Simulation summary

Formula & Space group & Case & Method & Remark & Work function [eV] \\
\hline
Cu2V(10-10) & #191 & 14.3 Å film & HSE06 & doubtful & 5.0 \\